KTbGeS$_{4}$ [P2$_{1}$]
functional: r2SCAN+rVV10
bulk/shear modulus ratio: 1.67
longitudinal sound velocity: 3.73 km s⁻¹
transverse speed of sound: 2.15 km s⁻¹
Debye sound velocity v$_{D}$: 2.39 km s⁻¹
θ$_{D}$: 244 K
κ$_{min}$: 0.53 W m⁻¹ K⁻¹

CaY$_{4}$S$_{6}$ [Cmcm]
functional: DFT-r2SCAN
DOS at the Fermi level: 0.29 per eV per atom